- In2S3 (R3m), temperature: 300, bands: hse06, carriers: electrons, doping: 19: r2SCAN's bands fitted to HSE06's (with spin-orbit coupling) band gap of the bands used, in HSE06 with spin-orbit coupling 2.01 eV
- CuCdAuSiTe4 (Pc): r2SCAN's bands fitted to HSE06's (with spin-orbit coupling) band gap of the bands used, in HSE06 with spin-orbit coupling 1.01 eV
- CdIn6As4Se4 (F-43m), temperature: 600, bands: hse06, carriers: holes, doping: 19: r2SCAN's bands fitted to HSE06's (with spin-orbit coupling) band gap of the bands used, in HSE06 with spin-orbit coupling 0.62 eV
- HgCd7S16 (R-3), temperature: 900, bands: hse06, carriers: electrons, doping: 19: r2SCAN's bands fitted to HSE06's (with spin-orbit coupling) band gap of the bands used, in HSE06 with spin-orbit coupling 1.86 eV
- ordered Sb2Se2.5S0.5 (R3m), temperature: 600, bands: hse06, carriers: holes, doping: 19: r2SCAN's bands fitted to HSE06's (with spin-orbit coupling) band gap of the bands used, in HSE06 with spin-orbit coupling 0.33 eV
- WZ AlAs, temperature: 300, bands: hse06, carriers: holes, doping: 19: r2SCAN's bands fitted to HSE06's (with spin-orbit coupling) band gap of the bands used, in HSE06 with spin-orbit coupling 2.29 eV
- ZrI2 (P63/mmc), temperature: 900, bands: hse06, carriers: holes, doping: 19: r2SCAN's bands fitted to HSE06's (with spin-orbit coupling) band gap of the bands used, in HSE06 with spin-orbit coupling 0.81 eV
- pyrite-type MgTe2, temperature: 600, bands: hse06, carriers: holes, doping: 19: r2SCAN's bands fitted to HSE06's (with spin-orbit coupling) band gap of the bands used, in HSE06 with spin-orbit coupling 1.73 eV
- Au3Sn5P6 (I-43m), temperature: 600, bands: hse06, carriers: holes, doping: 19: r2SCAN's bands fitted to HSE06's (with spin-orbit coupling) band gap of the bands used, in HSE06 with spin-orbit coupling 0.83 eV
- CsPbSb (P3m1), temperature: 600, bands: hse06, carriers: holes, doping: 19: r2SCAN's bands fitted to HSE06's (with spin-orbit coupling) band gap of the bands used, in HSE06 with spin-orbit coupling 0.26 eV
- BaB2Se6 (Cmce), temperature: 300, bands: hse06, carriers: holes, doping: 19: r2SCAN's bands fitted to HSE06's (with spin-orbit coupling) band gap of the bands used, in HSE06 with spin-orbit coupling 2.62 eV
- SrCu2SiTe4 (I-42m), temperature: 600, bands: hse06, carriers: electrons, doping: 19: r2SCAN's bands fitted to HSE06's (with spin-orbit coupling) band gap of the bands used, in HSE06 with spin-orbit coupling 1.14 eV
- ZrIBr (R3m), temperature: 900, bands: hse06, carriers: holes, doping: 19: r2SCAN's bands fitted to HSE06's (with spin-orbit coupling) band gap of the bands used, in HSE06 with spin-orbit coupling 1.00 eV
- Ru2HfSi (Fm-3m), temperature: 600, bands: hse06, carriers: holes, doping: 19: r2SCAN's bands fitted to HSE06's (with spin-orbit coupling) band gap of the bands used, in HSE06 with spin-orbit coupling 0.80 eV
- NaInSb2 (P-421m), temperature: 600, bands: hse06, carriers: holes, doping: 19: r2SCAN's bands fitted to HSE06's (with spin-orbit coupling) band gap of the bands used, in HSE06 with spin-orbit coupling 0.53 eV
- GaGe2SbTe6 (P312): r2SCAN's bands fitted to HSE06's (with spin-orbit coupling) band gap of the bands used, in HSE06 with spin-orbit coupling 0.29 eV